Formula & Case & Theory & Remark & Result \\
\hline
bare GaN (10$\bar{1}$0) substrate & C atom (bonded to 3 H and In; C-In 2.24 Å; one of 2 alike) of intact adsorbed InMe3, coverage 1.01 per nm² & HSE06 ΔSCF on r2SCAN+rVV10 geometries & not checked against measurements; at best metastable, as a reacted form is lower & ΔBE(C 1s) vs. C bonded to 3 H and In in InMe3(g) -1.21 eV \\
dried non-crystalline SiO$_{2}$ with strained, surface-exposed Si and free OH at an areal density of 1.4 nm⁻² & C atom (bonded to 3 H and N; one of 8 alike) of intact adsorbed Zr(NMe2)4, coverage 0.69 per nm² & HSE06 ΔSCF on r2SCAN+rVV10 geometries & not checked against measurements; one small patch, and a learned potential made the glass; the surface is metastable, as it has a lower form & C 1s BE shift relative to the average over 8 C atoms with 3 H and one N neighbor in free Zr(NMe2)4 molecules 0.82 eV \\
clean β-Si$_{3}$N$_{4}$(0001) slab & C atom (bonded to 2 C and Co) of intact adsorbed dicobalt hexacarbonyl tert-butylacetylene, coverage 0.67 per nm² & PBEsol ΔSCF on r2SCAN+rVV10 geometries & not checked against measurements; the surface is metastable, as it has a lower form; partly dissociated, with a bond stretched by over 18%; at best metastable, as a reacted form is lower; a bond of the surface opens & core-level C 1s binding-energy shift (relative to C bonded to 2 C and 2 Co in gaseous CCTBA) -1.92 eV \\
uncovered (0001) face of cobalt & C atom (bonded to 4 C) of intact adsorbed tBuCOOH, coverage 1.19 per nm² & r2SCAN ΔSCF on r2SCAN+rVV10 geometries & not checked against measurements; the hole is probably overscreened in this small cell; a charge-transfer final state, so the main line may lie higher & core-level C 1s binding-energy shift (relative to C bonded to 4 C in gaseous tBuCOOH, after adding the adsorbate-free surface's work function) -0.21 eV; final-state (screening) part of the C 1s shift (relative to C bonded to 4 C in gaseous tBuCOOH, after adding the adsorbate-free surface's work function) -1.78 eV \\
Ir(111) with a quarter monolayer of O adsorbed at fcc hollows in a (2×2) pattern & C atom (bonded to 3 H and C; one of 2 alike) of intact adsorbed HNEt2, coverage 0.98 per nm² & RPBE ΔSCF on r2SCAN+rVV10 geometries & not checked against measurements & core-level C 1s binding-energy shift (relative to C bonded to 3 H and C in gaseous HNEt2, after adding the adsorbate-free surface's work function) -0.54 eV \\
hydroxylated monoclinic ZrO$_{2}$($\bar{1}$11) surface (4.5 bridging OH/nm²) & C atom (in C4H13HfN2O; bonded to 3 H and N; one of 4 alike) of the adsorbed product of the step O-Hf(NMe2)3* + H2O → O-Hf(NMe2)2(OH)* + HNMe2 (earlier: Hf(NMe2)4 binds at O-H and loses NMe2 as HNMe2), coverage 0.75 per nm² & HSE06 ΔSCF on r2SCAN+rVV10 geometries & not checked against measurements; the product may have lower forms & C 1s core-level shift (CLS) vs. C bonded to 3 H and N in gas-phase TDMAH, averaged over 8 such atoms -0.84 eV \\
Pt(111), with a quarter layer of O in fcc hollows (2×2) & C atom (in C8H10O2Ru; bonded to 2 H, C and Ru; one of 2 alike) of the adsorbed product of the step Ru(dmbd)(CO)3 → Ru(dmbd)(CO)2* + CO* (dmbd = 2,3-dimethylbutadiene), coverage 0.94 per nm² & RPBE ΔSCF on r2SCAN+rVV10 geometries & not checked against measurements; the program warned about the relaxation's electronic state; the product may have lower forms & core-level C 1s binding-energy shift (relative to C bonded to 2 H, C and Ru in gaseous Ru(dmbd)(CO)3, after adding the adsorbate-free surface's work function) -0.37 eV \\
hydroxylated α-Al2O3(0001), with 15.3 bridging OH per nm² & C atom (in C4H13AlNO; bonded to 3 H and C) of the adsorbed product of the step O-AlH2(NEtMe2)* + H2O → O-AlH(OH)(NEtMe2)* + H2 (earlier: AlH3(NEtMe2) binds at O-H and loses H as H2), coverage 0.73 per nm² & PBEsol ΔSCF on r2SCAN+rVV10 geometries & not checked against measurements; the product may have lower forms & core-level C 1s binding-energy shift (relative to C bonded to 3 H and C in gaseous AlH3(NEtMe2)) -1.85 eV \\
bare Pd(111) & C atom (bonded to 3 H and Si; one of 3 alike) of intact adsorbed SiMe3(NMe2), coverage 0.95 per nm² & PBEsol ΔSCF on r2SCAN+rVV10 geometries & not checked against measurements & core-level C 1s binding-energy shift (relative to C bonded to 3 H and Si in gaseous SiMe3(NMe2), after adding the adsorbate-free surface's work function) -0.71 eV \\
bare rutile TiO2(110) & C atom (in C3H9Si; bonded to 3 H and Si; C-Si 1.87 Å) of the adsorbed product of the step SiMe3(NMe2) → SiMe3* + NMe2*, coverage 0.87 per nm² & r2SCAN ΔSCF on r2SCAN+rVV10 geometries & not checked against measurements; the product may have lower forms & C 1s CLS (reference: C bonded to 3 H and 1 Si in gaseous TMSDMA) 0.11 eV \\
bare AlN(10-10) & C atom (in C2H6N; bonded to 3 H and N; C-N 1.43 Å) of reacted ZrCp(NMe2)3 (split into C9H17N2Zr (on Al and N) and C2H6N (on Al)), coverage 0.59 per nm² & PBEsol ΔSCF on r2SCAN+rVV10 geometries & not checked against measurements; other products may be lower & C 1s core-level shift relative to C bonded to 3 H and N in gas-phase ZrCp(NMe2)3 -0.27 eV \\
uncovered (0001) face of ruthenium & C atom (bonded to 3 H and C; one of 12 alike) of intact adsorbed Hf(OtBu)4, coverage 0.63 per nm² & PBEsol ΔSCF on r2SCAN+rVV10 geometries & not checked against measurements & core-level C 1s binding-energy shift (relative to C bonded to 3 H and C in gaseous Hf(OtBu)4, after adding the adsorbate-free surface's work function) -0.56 eV \\
bare diamond(100), with symmetric dimers (2×1) & C atom (in C5H7O2; bonded to O and 2 C, and to C of the surface) of reacted acetylacetone (enol) (split into C5H7O2 (on C) and H (on C)), coverage 0.99 per nm² & PBEsol ΔSCF on r2SCAN+rVV10 geometries & not checked against measurements; other products may be lower & ΔBE(C 1s) vs. C bound to O and 2 C in Hacac(g), with bonds of 1.31, 1.38 and 1.49 Å to heavy atoms -0.88 eV \\
bixbyite-phase Y$_{2}$O$_{3}$(111) after hydroxylation, with 3.1 OH/nm² in bridging positions & C atom (in C2H3O2; bonded to 3 H and C) of reacted acetic acid (split into C2H3O2 (on Y) and H (on O)), coverage 0.52 per nm² & r2SCAN ΔSCF on r2SCAN+rVV10 geometries & not checked against measurements; other products may be lower & C 1s binding energy shift relative to C bonded to 3 H and C in gas-phase AcOH -1.64 eV; initial-state C 1s CLS vs. C with 3 H and one C as nearest neighbors in AcOH vapor -0.53 eV; C 1s final-state shift vs. C with 3 H and one C as nearest neighbors in AcOH vapor -1.11 eV \\
hydroxylated monoclinic ($\bar{1}$11) HfO$_{2}$ with surface densities of 2.3 × 10¹⁴ cm⁻² terminal OH, 2.3 × 10¹⁴ cm⁻² bridging OH and 2.3 × 10¹⁴ cm⁻² H$_{2}$O & C atom (in C4F5; bonded to C and F, and to O of the surface) of reacted hexafluorobutadiene (split into F (on Hf) and C4F5 (on O)), coverage 0.76 per nm² & HSE06 ΔSCF on r2SCAN+rVV10 geometries & not checked against measurements; other products may be lower & C 1s binding energy shift relative to C bonded to 2 F and C in gas-phase C$_{4}$F$_{6}$ -2.85 eV \\
bare Si$_{0.5}$Ge$_{0.5}$(100) in the p(2×2) buckled-dimer reconstruction & C atom (bonded to H, 2 C and Ru; one of 5 alike) of intact adsorbed Ru(EtCp)2, coverage 0.82 per nm² & HSE06 ΔSCF on r2SCAN+rVV10 geometries & not checked against measurements; one random arrangement of the alloy; partly dissociated, with a bond stretched by over 18% & core-level C 1s binding-energy shift (relative to C bonded to H, 2 C and Ru in gaseous Ru(EtCp)2, a mean over 5 such atoms) 0.05 eV \\
CuAu-type InGaAs$_{2}$ & C$_{As}$-Sn$_{In}$ associate, In and Ga in alternate (001) planes (the real alloy is mostly random), charge 0, atom: C with 2 Ga at 2.07 Å, 1 Sn at 2.21 Å and 1 In at 2.29 Å, part of the defect & r2SCAN ΔSCF & such values missed their lab check; one k-point can split like atoms by about 0.3 eV & C 1s core-level binding energy shift relative to substitutional C on the As site in charge state -1 0.62 eV; initial-state contribution to the C 1s core-level shift relative to substitutional C on the As site in charge state -1 0.63 eV; core-hole screening contribution to the C 1s binding-energy shift with respect to substitutional C_As with charge -1 -0.01 eV \\
ZnO(10$\bar{1}$0) (wurtzite, clean surface) & C atom (in C2H6N; bonded to 3 H and N; one of 2 alike) of the adsorbed product of the step Zr(NMe2)4 → Zr(NMe2)3* + NMe2*, coverage 0.75 per nm² & r2SCAN ΔSCF on r2SCAN+rVV10 geometries & not checked against measurements; the product may have lower forms & C 1s BE shift relative to the average over 8 C atoms with 3 H and one N neighbor in free Zr(NMe2)4 molecules -0.68 eV; initial-state part of the C 1s shift (relative to C bonded to 3 H and N in gaseous Zr(NMe2)4, a mean over 8 such atoms) 0.44 eV; relaxation (final-state) contribution to the C 1s core-level shift relative to C bonded to 3 H and N in gaseous Zr[N(CH3)2]4, mean over 8 such atoms -1.12 eV \\
uncovered (111) face of copper & C atom (bonded to 3 H and N; one of 4 alike) of intact adsorbed W(NtBu)2(NMe2)2, coverage 0.67 per nm² & r2SCAN ΔSCF on r2SCAN+rVV10 geometries & not checked against measurements & core-level C 1s binding-energy shift (relative to C bonded to 3 H and N in gaseous W(NtBu)2(NMe2)2, after adding the adsorbate-free surface's work function) -0.53 eV; initial-state part of the C 1s shift (relative to C bonded to 3 H and N in gaseous W(NtBu)2(NMe2)2, after adding the adsorbate-free surface's work function) 1.61 eV; final-state (screening) part of the C 1s shift (relative to C bonded to 3 H and N in gaseous W(NtBu)2(NMe2)2, after adding the adsorbate-free surface's work function) -2.14 eV \\
H-terminated Si(100)-(2×1) (one H per dimer atom) & C atom (in C5H12CuNO; bonded to H, O and 2 C) of the adsorbed product of the step Si-H* + Cu(dmap)2 → Si-Cu(dmap)* + Hdmap (dmap = 1-dimethylamino-2-propoxo), coverage 0.85 per nm² & r2SCAN ΔSCF on r2SCAN+rVV10 geometries & not checked against measurements; the product may have lower forms & carbon 1s core-electron binding energy shift (ΔCEBE) from C bonded to 4 H in gaseous CH$_{4}$ -0.45 eV; C 1s initial-state shift vs. C bound to 4 H in CH$_{4}$(g) 2.05 eV; final-state relaxation contribution to the C 1s chemical shift from carbon bonded to 4 hydrogen atoms in the free CH$_{4}$ molecule -2.50 eV \\
nitrogen-containing SiO$_{2}$ on the ±(0001) surfaces of 4H-SiC & C atom (bonded to 1 O at 1.47 Å and 3 Si at 1.93 to 1.98 Å; 2.5 Å from the defect's centre; 0.6 Å into the 4H-SiC from the interface at the C face (000-1) of 4H-SiC) at interstitial H (charge +1; 2.3 Å into the 4H-SiC from the interface at the C face (000-1) of 4H-SiC) in a stack & r2SCAN ΔSCF on HSE06 geometries & atoms' shifts narrowly missed their lab check; one small model of the interface; not converged with the cell's size & C 1s CLS vs. the same atom with the defect absent 0.62 eV \\
hydroxyl-terminated hexagonal La$_{2}$O$_{3}$(0001) with a surface OH density of 10.0 nm⁻² & C atom (in C4H10AlO; bonded to 3 H and Al) of the adsorbed product of the step O-H* + AlMe2(OiPr) → O-AlMe(OiPr)* + CH4, coverage 0.83 per nm² & PBEsol ΔSCF on r2SCAN+rVV10 geometries & not checked against measurements; one of several forms of this termination; the surface is metastable, as it has a lower form; the product may have lower forms; a little less sure, as it converged slowly & shift in C 1s binding energy from that of C bonded to 3 H and Al in dimethylaluminum isopropoxide (DMAI) vapor -1.96 eV \\
bare TiN (100) substrate & C atom (bonded to H, 2 C and Ru; one of 5 alike) of intact adsorbed RuCpEt(CO)2, coverage 0.86 per nm² & PBEsol ΔSCF on r2SCAN+rVV10 geometries & not checked against measurements; the hole is probably overscreened in this small cell; a charge-transfer final state, so the main line may lie higher & core-level C 1s binding-energy shift (relative to C bonded to H, 2 C and Ru in gaseous RuCpEt(CO)2, after adding the adsorbate-free surface's work function) -2.38 eV \\